Compound & Space group & Method & Result \\
\hline
HfAuZn2 & Cmcm & r2SCAN meta-GGA & mean Hf Bader volume 15.2 Å3; mean Au Bader volume 23.0 Å3; mean Zn Bader volume 14.2 Å3 \\
Rb4H2IBr & P2/m & r²SCAN+rVV10 & mean Rb Bader volume 31.6 Å3; mean H Bader volume 24.8 Å3; mean I Bader volume 58.0 Å3; mean Br Bader volume 47.9 Å3 \\
NiSnCl6 & P-31c & r²SCAN+U+rVV10 & mean Ni Bader volume 10.1 Å3; mean Sn Bader volume 12.4 Å3; mean Cl Bader volume 28.0 Å3 \\
MnTi5S10 & P-3m1 & r²SCAN+rVV10 & mean Mn Bader volume 10.4 Å3; mean Ti Bader volume 8.9 Å3; mean S Bader volume 24.1 Å3 \\
Ti4Nb2Mn & C2/m & r2SCAN meta-GGA & mean Ti Bader volume 13.4 Å3; mean Nb Bader volume 21.8 Å3; mean Mn Bader volume 17.5 Å3 \\
Sr24Ta8O43 & P1 & r2SCAN meta-GGA & mean Sr Bader volume 17.4 Å3; mean Ta Bader volume 11.5 Å3; mean O Bader volume 15.9 Å3 \\
KAc5Se8 & I-4 & r²SCAN+rVV10 & mean K Bader volume 19.1 Å3; mean Ac Bader volume 24.9 Å3; mean Se Bader volume 33.6 Å3 \\
CrMoO4 & I41md & r²SCAN+U & mean Cr Bader volume 7.6 Å3; mean Mo Bader volume 9.6 Å3; mean O Bader volume 11.6 Å3 \\
BaCuSb & P-6m2 & r²SCAN+rVV10 & mean Ba Bader volume 28.2 Å3; mean Cu Bader volume 21.0 Å3; mean Sb Bader volume 36.8 Å3 \\
C18H54B2P2Si4 & P-1 & r²SCAN+rVV10 & mean Si Bader volume 4.6 Å3; mean B Bader volume 4.0 Å3; mean C Bader volume 13.5 Å3; mean P Bader volume 10.3 Å3; mean H Bader volume 7.4 Å3 \\
BaAuAl2Sn & I4mm & r2SCAN meta-GGA & mean Ba Bader volume 26.4 Å3; mean Au Bader volume 35.9 Å3; mean Al Bader volume 12.9 Å3; mean Sn Bader volume 34.4 Å3 \\
BaFeCd2H8 & P-3m1 & r2SCAN meta-GGA & mean Ba Bader volume 26.0 Å3; mean Fe Bader volume 10.0 Å3; mean Cd Bader volume 16.6 Å3; mean H Bader volume 7.8 Å3 \\
C9H12Cl2N4 & P-1 & r²SCAN+rVV10 & mean C Bader volume 8.8 Å3; mean H Bader volume 5.4 Å3; mean N Bader volume 14.6 Å3; mean Cl Bader volume 30.8 Å3 \\
AgPtF4 & I4/mcm & r2SCAN meta-GGA & mean Ag Bader volume 17.8 Å3; mean Pt Bader volume 16.1 Å3; mean F Bader volume 12.6 Å3 \\
Fr3MoS4 & Pmmn & r²SCAN+rVV10 & mean Fr Bader volume 42.7 Å3; mean Mo Bader volume 15.2 Å3; mean S Bader volume 35.6 Å3 \\
Sc3TiC2Se2 & P3m1 & r2SCAN meta-GGA & mean Sc Bader volume 10.0 Å3; mean Ti Bader volume 9.5 Å3; mean C Bader volume 17.5 Å3; mean Se Bader volume 25.0 Å3 \\